According to B3LYP-D4/C-PCM with 12 explicit outer waters, [Bi(CH3N5)(OH)(H2O)4]²⁺ in aqueous solution (pentagonal pyramidal, singlet, ligand bound by 1 ring N, protonated at ring N; ligand, in any protonation state: 5-aminotetrazolate) has a mean bismuth–ring nitrogen bond length of 2.487 Å, a mean Bi–O(hydroxo) distance of 2.138 Å, an average bismuth–water bond length of 2.539 Å, a number of H-bonds donated to outer-shell waters of 9 and a H-bond count with outer waters (solute as acceptor) of 6.